First-principles data

- Po2Te (P4/mmm): r2SCAN compression modulus 49 GPa
- magnesium ditelluride (Pnnm): r2SCAN compression modulus 40 GPa